LiMn₂AsN [P4/mmm, No. 123]
functional: DFT-r2SCAN
theoretical band gap: 0.00 eV

SrCuGeSi2 [I4mm]
functional: DFT-r2SCAN
magnetic moment: 0.00 Bohr magnetons per atom

scandium ruthenium carbide Sc₃RuC₄ [Immm, No. 71]
functional: DFT-r2SCAN
density ρ: 5.11 g/cm³
energy relative to competing phases: -90 meV atom⁻¹
density of states at the Fermi level: 0.32 per eV per atom

KAcTc2O6 [P4/mmm]
functional: r²SCAN+rVV10
density ρ: 7.35 g/cm³
cohesive energy per atom: 5.91 eV atom⁻¹